Calculated properties

Compound, Space group, Method, Result
LiEuP4O12, C2/c, r2SCAN meta-GGA, other spins edge below the valence band top 0.25 eV; other spins edge above the conduction band bottom 3.77 eV
CsRbAuBr, R3m, r2SCAN+rVV10, mean Bader charge (Cs) 0.80 e; mean Bader charge (Rb) 0.82 e; mean Bader charge (Au) -0.79 e; mean Bader charge (Br) -0.83 e
Y4SiSe2S, P2/m, r2SCAN meta-GGA, permittivity at 633 nm (ε1) 3.7; permittivity at 633 nm (ε2) 5.8
CsVSeS2, P-1, r2SCAN+rVV10, quadrupole coupling size (V) 6.45 MHz; highest NQR line (V) 1.37 MHz; field gradient Vzz (Se) 46.5 ×10²¹ V/m²; field gradient's asymmetry (Se) 0.23